compound  symmetry  case  theory  remark  result
Sc2FePd  P4/mmm  -  PBEsol  -  average volume per atom 16 Å³ per atom
NaBaAgVSe4  I-4  -  PBEsol  -  calculated VBM–CBM gap 0.0 eV
Sc2AuCu  Fm-3m  -  PBEsol  -  near-Fermi-level density of states (DOS, window half-width ≈ 0.2 eV) 0.705 states/eV per atom; Fermi-surface average of v_F 4.102 10⁵ m/s; isotropically averaged Drude plasma energy 4.369 eV; ⟨ρλ⟩ (orientational average) 12.30 10⁻¹⁶ Ω m²
CoIrGe2  Pmc2_1  same cell size and shape as RuIrGe2  PBEsol  -  near-Fermi-level density of states (DOS, window half-width ≈ 0.2 eV) 0.478 states/eV per atom; spin polarization P close to the Fermi level -29.24 %; maximum atom-resolved spin moment 0.475 Bohr magnetons
Hf3TiP4  P3m1  at a pressure of 7.5 GPa  HSE06  -  average volume per atom 16 Å³ per atom
cubic SrNiO3  -  -  LAK  -  near-Fermi-level density of states (DOS, window half-width ≈ 0.4 eV) 0.814 states/eV per atom; maximum atom-resolved spin moment 0.751 Bohr magnetons
MgWSe4  C2/c  -  r²SCAN  doubtful: the gap is so narrow that the bands may be inverted  harmonic average of the effective mass of holes over crystal directions 0.255 m_e
In2Ga2BAs5  I-4m2  -  GAM  -  average volume per atom 25 Å³ per atom
Ti4MgCd  Cmmm  -  HSE06  -  calculated VBM–CBM gap 0.0 eV
Ag2AlBS4  I-4  -  optB88-vdW  -  calculated VBM–CBM gap 2.0 eV
CsAuCdSe2  Cmme  +1.5% biaxial strain in (001), no Poisson relaxation  r²SCAN  -  lowest optical phonon frequency at Γ (imaginary shown as negative) 25.22 cm-1; average high-frequency dielectric constant 4.981; long-wavelength refractive index n_∞ averaged over polarisation directions 2.232
Zr2Pd2AlSb  I-42d  -  PBEsol+DMFT  -  maximum dynamically screened moment of a d shell in the paramagnetic state 0.000 Bohr magnetons; largest instantaneous d-shell magnetic moment 0.817 Bohr magnetons
HfGeO4  I-4m2  same cell size and shape as HfSnO4  DD-PBE0  -  calculated VBM–CBM gap 4.3 eV
MgSc2CAs  P4/mmm  same cell size and shape as MgSc2CSb  r²SCAN  -  bulk resistivity × MFP, c direction 19.13 10⁻¹⁶ Ω m²
SrMg2InSn  I4mm  +5.4% shear strain between [110] and [001]  LDA  -  near-Fermi-level density of states (DOS, window half-width ≈ 0.2 eV) 0.265 states/eV per atom; strain energy 8.412 meV per atom; shearing stress (τ) 1.871 GPa
CsNaPH  P3m1  -  PBEsol  -  low-frequency dielectric constant 10